{"compound": "CsNaMgCdBi2", "space_group": "Pmm2", "method": "MACE-MPA-0 (machine-learned potential)", "remark": "without LO-TO splitting", "highest-frequency Γ mode without LO–TO splitting [cm-1]": 185}
{"compound": "Co3Au3Ag2", "space_group": "Pm", "method": "PBEsol+DMFT", "calculated bandgap energy [eV]": 0.00}
{"compound": "Ba2MnB2O6", "space_group": "C2/m", "system": "AFM, alternating (001) planes", "method": "DFT-PBEsol", "volume [Å³ per atom]": 12.7}
{"compound": "Ru3Al5", "space_group": "C2/m", "method": "DFT-r2SCAN", "avg. NN distance at the Ru site (12 neighbors) [angstrom]": 2.744}
{"compound": "Ag3AuIn8", "space_group": "Ibam", "method": "HSE12", "calculated bandgap energy [eV]": 0.00}
{"compound": "InAl2AsSb2", "space_group": "Cm", "method": "DFT-r2SCAN", "calculated density [g/cm³]": 4.675, "average distance from each atom to its closest neighbor [angstrom]": 2.575, "unit cell dimension a [angstrom]": 14.38, "unit-cell edge length b [angstrom]": 4.327, "unit-cell edge length c [angstrom]": 6.137, "β (conventional cell) [deg]": 115.0}
{"compound": "InGa6N7", "space_group": "R3", "method": "HISS", "conduction-band effective mass [m_e]": 0.21}
{"compound": "Ba3NiO4", "space_group": "R-3c", "system": "(0001) plane strained biaxially by -0.5%", "method": "DFT-PBEsol", "strain perpendicular to the (0001) plane [%]": 0.464}
{"compound": "Nb5Se4", "space_group": "I4/m", "method": "BEEF-vdW", "remark": "doubtful: it includes the strain energy of another functional's geometry", "formation energy from the elements [eV per atom]": -0.65}
{"compound": "Sc2CI2", "space_group": "R-3m", "system": "initial structure: C2/m", "method": "rev-vdW-DF2", "energy per atom referenced to the P-3m1 structure [meV/atom]": 0.62}
{"compound": "CdCoO2", "space_group": "P4/mmm", "method": "DFT (LDA)", "near-Fermi-level density of states (DOS, window half-width ≈ 0.2 eV) [states/eV per atom]": 1.204, "⟨vF⟩ [10⁵ m/s]": 1.006, "spin polarization P close to the Fermi level [%]": -96.26, "largest on-site spin moment [Bohr magnetons]": 2.505}
{"compound": "TiO2(B)", "space_group": "C2/m", "system": "+1% uniaxial strain along [100], other dimensions held", "method": "DFT-r2SCAN", "calculated bandgap energy [eV]": 3.18, "lab value": "TiO2 (TiO2 (B), C2/m): band gap 3.0 eV (n-type)"}
{"compound": "Ga3AlSe3S", "space_group": "P3m1", "system": "(0001) plane strained biaxially by +0.75%", "method": "PET-MAD-S 1.6+D3(BJ) (machine-learned potential)", "volume [Å³ per atom]": 23.9}
{"compound": "La6SbPO6", "space_group": "Cm", "method": "DFT-PBEsol", "conduction-band effective mass [m_e]": 0.55}
{"compound": "Ba4Pt", "space_group": "Pm-3m", "method": "DFT-r2SCAN", "calculated density [g/cm³]": 4.770, "average distance from each atom to its closest neighbor [angstrom]": 3.452, "unit cell dimension a [angstrom]": 6.375, "avg. NN distance at the Pt site (6 neighbors) [angstrom]": 3.188}
{"compound": "MgMnCoPt", "space_group": "F-43m", "method": "DFT (LDA)", "volume [Å³ per atom]": 12.9}